crystal & space group & functional & result \\
\hline
Mg2HfAs & P2/m & r2SCAN+rVV10 & mean atomic volume 20.8 Å³/atom \\
Heusler TiMnCo2 & Fm-3m & r2SCAN meta-GGA & modulus of rigidity (G) 97 GPa; E-modulus 244 GPa \\
tetragonal GeIr2O7 & P-42_1m, tetragonal & r2SCAN+rVV10 & mean atomic volume 10.5 Å³/atom \\
monoclinic La2NiMnO6 & Cc, monoclinic & r2SCAN+U & mean atomic volume 12.0 Å³/atom \\
hexagonal Sc3Ge & P6_3/mmc, hexagonal & r2SCAN meta-GGA & formation energy per atom -0.47 eV/atom \\
orthorhombic Bi2SnS5 & Pnma, orthorhombic & r2SCAN+rVV10 & mean atomic volume 24.5 Å³/atom \\
LiScSn & F-43m & the relaxation of a second structure type (r2SCAN) & ΔEg (DFT, original → ZrBeSi-type structure) 0.00 eV; change in volume ΔV/V0 upon adopting the ZrBeSi prototype structure -3.5 % \\
monoclinic CuInSn2SiN4 & P2_1/c, monoclinic & r2SCAN+rVV10 & theoretical minimum direct band gap 1.23 eV \\
trigonal BaSr3Ag4Bi4 & P-3m1, trigonal & r2SCAN+rVV10 & formation energy per atom -0.73 eV/atom \\
Cs3MgInSn3 & Pnma & r2SCAN meta-GGA & mean atomic volume 46.5 Å³/atom \\
triclinic CrVF7 & P-1, triclinic & r2SCAN+U+rVV10 & formation energy per atom -3.00 eV/atom \\
monoclinic Mg4SnB2 & C2/m, monoclinic & r2SCAN meta-GGA & formation energy per atom -0.09 eV/atom \\